Task: estimate the DFT (LDA) result for a (001)-oriented surface of BaAg2GeS4 (space group I222) (4.0 Å film).
Answer: electron affinity 3.9 eV

Q: What does DFT (LDA) give for a slab cut parallel to the (110) plane of W6Ag (about 8 Å thick ({521} on the underlying cubic axes), with Ta for the outermost W)?
A: The work function is 4.0 eV.